DFT results

With r2SCAN+rVV10, we obtain for Fm-3m LaP(100) on Pm-3m BaSnO3(100) a separation work of 2.74 J m-2, a shortest nearest-neighbor distance across the interface of 2.53 Å and an interface dipole barrier of 0.0338 eV.

With r2SCAN+rVV10, we obtain for tetragonal hafnium oxide (101) on monoclinic PrCuS2(001) a separation work of 1.05 J m-2, a shortest nearest-neighbor distance across the interface of 2.30 Å and an interface dipole barrier of 0.124 eV.